DFT results

| crystal | system | method | result |
|---|---|---|---|
| bare Ru(0001) | bis(ethylcyclopentadienyl)ruthenium adsorbed on a full inhibitor layer of (dimethylamino)trimethylsilane (bound by SiMe3(NMe2) → SiC5H14N* + ½ H2; 1.9 per nm²), 1.57 nm² cell | r²SCAN+rVV10 | shortest distance from the molecule's H to an inhibitor's H 2.06 Å; height of the precursor's Ru above the undisturbed layer's top heavy atom 2.9 Å; net Bader charge of the adsorbed molecule -0.01 e |
| clean TiN(100) | tricarbonyl(2,3-dimethylbutadiene)ruthenium adsorbed on a full inhibitor layer of butanal (bound by butanal → C4H7O* + ½ H2; 5.6 per nm²), simulation cell cross-section 1.78 nm² | r²SCAN+rVV10 | shortest distance from the molecule's H to an inhibitor's H 2.20 Å; height of the precursor's Ru above the undisturbed layer's top heavy atom 1.7 Å; net Bader charge of the adsorbed molecule 0.00 e |
| bare Cu(111) surface | tricarbonyl(trimethylenemethane)ruthenium adsorbed on a full inhibitor layer of benzenethiol (bound by PhSH → C6H5S* + ½ H2; 5.4 per nm²), simulation cell cross-section 1.48 nm² | r²SCAN+rVV10 | shortest distance from the molecule's H to an inhibitor's H 2.28 Å; height of the precursor's Ru above the undisturbed layer's top heavy atom 3.9 Å; net Bader charge of the adsorbed molecule -0.01 e |
| bare W(110) surface | (cyclopentadienyl)tris(dimethylamido)hafnium adsorbed on a full inhibitor layer of butylamine (bound by BuNH2 → C4H10N* + ½ H2; 6.1 per nm²), less one molecule per cell,, simulation cell cross-section 1.48 nm² | r²SCAN+rVV10 | shortest distance from the molecule's H to an inhibitor's H 2.18 Å; height of the precursor's Hf above the undisturbed layer's top heavy atom 3.0 Å; net Bader charge of the adsorbed molecule 0.01 e |